Calculated properties

- AlCuCoV [F-43m]: r2SCAN DOS(EF) 0.18 per eV per atom
- BiGaInCa [Pmmm]: r²SCAN+rVV10 DOS(EF) 0.39 per eV per atom
- YbYSe3 [Cmcm]: r²SCAN+rVV10 DOS(EF) 0.36 per eV per atom
- Ba2RhPtZn6 [Fm-3m]: r2SCAN DOS(EF) 0.22 per eV per atom
- Pd3Cu4Au [P4/mmm]: r2SCAN DOS(EF) 0.25 per eV per atom
- AuPt2Sc [I4/mmm]: r2SCAN DOS(EF) 0.33 per eV per atom
- PtPdCa4 [P4/mmm]: r2SCAN DOS(EF) 0.28 per eV per atom
- AlMn4SiC2 [P-6m2]: r2SCAN DOS(EF) 0.40 per eV per atom
- RhLa6Sb2 [P-62m]: r²SCAN+rVV10 DOS(EF) 0.91 per eV per atom
- Ag2MgSc3 [P4/mmm]: r2SCAN DOS(EF) 0.80 per eV per atom
- RuCo2La [R-3m]: r2SCAN DOS(EF) 0.78 per eV per atom
- Mn2Sc2Ge2C [I4/mmm]: r2SCAN DOS(EF) 0.44 per eV per atom
- Ir2CrTa [P4/mmm]: r2SCAN DOS(EF) 0.32 per eV per atom
- Ga3Au6Ca [P1]: r2SCAN DOS(EF) 0.30 per eV per atom
- Al3GaEu [I4mm]: r2SCAN DOS(EF) 0.31 per eV per atom
- SnCu2La [P63/mmc]: r2SCAN DOS(EF) 0.86 per eV per atom
- In3PdY2 [Pmm2]: r2SCAN DOS(EF) 0.52 per eV per atom
- Ga6Cu6Zr [Immm]: r2SCAN DOS(EF) 0.22 per eV per atom
- Zn4Rh2Y [P42/mnm]: r2SCAN DOS(EF) 0.43 per eV per atom
- Sr4In3 [R-3]: r2SCAN DOS(EF) 0.59 per eV per atom
- BaAg2Ga2 [P4/nmm]: r2SCAN DOS(EF) 0.62 per eV per atom
- SnRhRu2Sc4 [R-3m]: r2SCAN DOS(EF) 0.31 per eV per atom
- SrMgAgZn2 [Imm2]: r2SCAN DOS(EF) 0.54 per eV per atom
- InAu3Sb [Cmcm]: r2SCAN DOS(EF) 0.28 per eV per atom
- PdTi6C4 [Cmcm]: r2SCAN DOS(EF) 0.35 per eV per atom
- Nb3Mo3Si2 [R32]: r2SCAN DOS(EF) 0.35 per eV per atom
- ZnAu2Pd5 [I4/mmm]: r2SCAN DOS(EF) 0.63 per eV per atom
- SnNb2F11 [Ibam]: r2SCAN DOS(EF) 0.10 per eV per atom
- InPdIrSc [F-43m]: r2SCAN DOS(EF) 0.47 per eV per atom
- In4MnLa [Pmma]: r2SCAN DOS(EF) 0.33 per eV per atom
- InScLa [P4/nmm]: r2SCAN DOS(EF) 0.46 per eV per atom
- Ga5CuY [P4/mmm]: r2SCAN DOS(EF) 0.34 per eV per atom